Nb6Ni16Ge3As4 in R-3m
functional: r²SCAN
computed bandgap energy: 0.00 eV

NiRh2 in Immm
functional: r²SCAN
computed bandgap energy: 0.00 eV

Na22Sb7S31 in P1
functional: r²SCAN
computed bandgap energy: 0.77 eV

HfSiO4 in I41/amd
functional: evGW0
computed bandgap energy: 8.57 eV
experiment: HfSiO4 (amorphous): band gap 6.0 eV

Cu6BC5N2 in P3m1
functional: HSE06
computed bandgap energy: 0.00 eV

BeSiAs2 in Pmc21
functional: HSE06
computed bandgap energy: 1.21 eV

ZnAs2O4 in P42/mbc
functional: r²SCAN
computed bandgap energy: 3.37 eV

Gd2O2(SeO4) in C2/c
functional: HSE06
computed bandgap energy: 5.06 eV

Mg4MnTaN6 in C2/m
functional: r²SCAN
computed bandgap energy: 0.00 eV

KBa7Bi4Sc4O24 in P-43m
functional: r²SCAN
computed bandgap energy: 0.00 eV

tetragonal Zn2TiO4
functional: HSE06
computed bandgap energy: 4.24 eV
experiment: Zn2TiO4 (cubic inverse spinel, Fd-3m): optical gap 3.56 eV (direct Tauc plot, phase assigned within multiphase powder, diffuse reflectance Tauc plot)

PtSi15O32 in C2/m
functional: r²SCAN0
computed bandgap energy: 6.31 eV

Mg2Zn in P63/mmc
functional: r²SCAN
computed bandgap energy: 0.00 eV

Cu2ZnAl3PS5 in P-4
functional: r²SCAN
computed bandgap energy: 1.90 eV

IrSbP in Pbca
functional: HSE06
computed bandgap energy: 1.35 eV

MgGa2Te4 in I-4
functional: DD-r²SCANH with spin-orbit coupling
computed bandgap energy: 2.12 eV